compound	symmetry	case	theory	remark	result
monoclinic Sr2CoWO6	P21/c, no. 14	(010)-oriented surface, O termination above O	r2SCAN+U	-	on-site magnetic moment μ of the outermost Co atoms 2.46 μ_B
tetragonal MnAu4	I4/m, no. 87	(101)-oriented surface, Au termination above Au and Mn	DFT (r2SCAN)	-	on-site magnetic moment μ of the outermost Mn atoms 4.35 μ_B
triclinic Na2Ir(OH)6	P-1, no. 2	(010)-oriented surface, H termination above O	r2SCAN+rVV10	-	on-site magnetic moment μ of the outermost Ir atoms 0.48 μ_B
hexagonal CrPdP	P-62m, no. 189	(10-10)-oriented surface, Cr termination above P	DFT (r2SCAN)	-	on-site magnetic moment μ of the outermost Cr atoms 3.35 μ_B
rhombohedral Ba2La2CoTe2O12	R-3, no. 148	(01-12)-oriented surface, LaO termination above O	r2SCAN+U	-	on-site magnetic moment μ of the outermost Co atoms 2.50 μ_B
monoclinic AgCoF5	C2/c, no. 15	(001)-oriented surface, half a layer of F termination above F and F	r2SCAN+U	-	on-site magnetic moment μ of the outermost Co atoms 2.99 μ_B; on-site magnetic moment μ of the outermost Ag atoms 0.51 μ_B
EuCu	Pnma	(001) surface, ending in Eu over Cu	DFT (r2SCAN)	-	on-site magnetic moment μ of the outermost Eu atoms 6.93 μ_B
monoclinic Sr2V3O8	C2/m, no. 12	(31-1)-oriented surface, O termination above O and V	r2SCAN+U	-	on-site magnetic moment μ of the outermost V atoms 0.72 μ_B
betaII-Li2FeSiO4	-	(110)-oriented surface, Fe termination above O	r2SCAN+U	-	on-site magnetic moment μ of the outermost Fe atoms 3.29 μ_B
trigonal Ti6In2N	P-3m1, no. 164	(10-11)-oriented surface, 2 Ti termination above In	DFT (r2SCAN)	-	on-site magnetic moment μ of the outermost Ti atoms 0.74 μ_B
Rb3W2Cl9	P63/mmc	(10-11) surface, ending in Cl over Rb	r2SCAN+U+rVV10	-	on-site magnetic moment μ of the outermost W atoms 1.77 μ_B
monoclinic NaNd2OsO6	P21/c, no. 14	(010)-oriented surface, O termination above O	DFT (r2SCAN)	4f moments left out	on-site magnetic moment μ of the outermost Os atoms 1.20 μ_B
tetragonal Bi2NiO6	P42/mnm, no. 136	(001)-oriented surface, half a layer of NiO2 termination above BiO2	DFT (r2SCAN)	-	on-site magnetic moment μ of the outermost Ni atoms 1.82 μ_B
orthorhombic Cr2B3	Cmcm, no. 63	(131)-oriented surface, B termination above CrB2	DFT (r2SCAN)	-	on-site magnetic moment μ of the outermost Cr atoms 1.42 μ_B
monoclinic ZnInVF6	C2, no. 5	(001)-oriented surface, half a layer of In termination above 3 F	r2SCAN+U	-	on-site magnetic moment μ of the outermost V atoms 1.52 μ_B
rhombohedral NaYbS2	R-3m, no. 166	(10-11)-oriented surface, half a layer of S termination above half a layer of Yb, half a layer of S and Na	DFT (r2SCAN)	-	on-site magnetic moment μ of the outermost Yb atoms 0.70 μ_B
Ba4IrO6	R-3c	(02-21) surface, ending in half a plane of Ba2Ir over O	DFT (r2SCAN)	-	on-site magnetic moment μ of the outermost Ir atoms 0.00 μ_B
cubic Mn2Fe21B6	Fm-3m, no. 225	(111)-oriented surface, 3 Fe termination above 3 Fe and 3 B	DFT (r2SCAN)	-	on-site magnetic moment μ of the outermost Fe atoms 2.66 μ_B; on-site magnetic moment μ of the outermost Mn atoms 3.74 μ_B
NbVF6	P-1	(101) surface, ending in half a plane of F over F	r2SCAN+U	-	on-site magnetic moment μ of the outermost Nb atoms 0.46 μ_B; on-site magnetic moment μ of the outermost V atoms 2.21 μ_B
tetragonal NiNb2O6	P42/mnm, no. 136	(110)-oriented surface, 2 O termination above O	r2SCAN+U	-	on-site magnetic moment μ of the outermost Ni atoms 1.67 μ_B
Gd2Ru2O7	Fd-3m	(110) surface, ending in half a plane of O over half a plane of GdRu, half a plane of O and GdRuO3	DFT (r2SCAN)	-	on-site magnetic moment μ of the outermost Ru atoms 1.09 μ_B; on-site magnetic moment μ of the outermost Gd atoms 6.79 μ_B
orthorhombic SrV3O7	Pmmn, no. 59	(001)-oriented surface, Sr termination above 2 O, O and 2 V	r2SCAN+U	-	on-site magnetic moment μ of the outermost V atoms 0.70 μ_B
rhombohedral Y6IrO12	R-3, no. 148	(0001)-oriented surface, 3 O termination above 3 O and 3 Y	DFT (r2SCAN)	-	on-site magnetic moment μ of the outermost Ir atoms 1.14 μ_B
Ni2MnGa	I4/mmm	(001) surface, ending in half a plane of MnGa over 2 Ni	DFT (r2SCAN)	-	on-site magnetic moment μ of the outermost Mn atoms 4.01 μ_B; on-site magnetic moment μ of the outermost Ni atoms 0.54 μ_B